crystal & symmetry & case & method & remark & result \\
\hline
C$_{10}$H$_{18}$Br$_2$N$_4$S$_2$Sn & P$\bar{1}$, no. 2 & uniaxial [010] strain of +1.2% & r²SCAN+D3(BJ) & - & uniaxial stress (+ tensile, − compressive) 0.197 GPa \\
CoGeNi$_3$Si & P$\bar{6}$m2, no. 187 & - & PET-OMat-S (machine-learned potential) & - & V/N 11 Å³/atom \\
B2 AlPd & Pm$\bar{3}$m, no. 221 & (001) biaxial strain, ε$_∥$ = +1.6%, ε$_⊥$ = 0 & GW (G0W0 from PBEsol) & - & DOS within ~0.2 eV of E$_F$ 0.328 states/eV per atom; average Fermi velocity 10.14 10⁵ m/s \\
Au$_6$SnTi & C2/m, no. 12 & - & r2SCAN & - & DOS within ~0.2 eV of E$_F$ 0.473 states/eV per atom \\
AgMnS$_2$ & R3m, no. 160 & - & OFR2 & - & calculated band gap 0.0 eV \\
Cu$_3$SbTe$_4$ & P$\bar{4}$3m, no. 215 & - & MACE-MPA-0 (machine-learned potential) & - & bulk modulus B$_0$ 45 GPa \\
CrLa$_2$MgO$_6$ & R$\bar{3}$, no. 148 & (0001) in-plane biaxial strain of -1.6% & r2SCAN & - & DOS within ~0.2 eV of E$_F$ 0.504 states/eV per atom; spin polarization near E$_F$ 100 %; largest local spin magnetic moment μ$_{spin}$ 2.022 μB; E$_{strain}$ 6.985 meV per atom; mean in-plane stress (negative in compression) -5.808 GPa \\
Co$_4$ReTi & F$\bar{4}$3m, no. 216 & - & MACE-MPA-0 (machine-learned potential) & without LO-TO splitting & highest optical phonon frequency at Γ 350 cm⁻¹ \\
Sr$_{2}$CPNIBr & Pm, no. 6 & with the lattice vectors of Ba$_{2}$CPNIBr & HLE17 & - & calculated band gap 3.5 eV \\
Se$_4$Te$_2$VW$_2$ & P3m1, no. 156 & (0001) in-plane biaxial strain of -3% & rVV10 & - & V/N 22 Å³/atom \\
Al$_2$CaSb & P4/mmm, no. 123 & - & PBEsol & - & V/N 22 Å³/atom \\
La$_2$MgO$_4$ & Cmce, no. 64 & - & PBEsol & - & enthalpy of formation -3.3 eV atom⁻¹ \\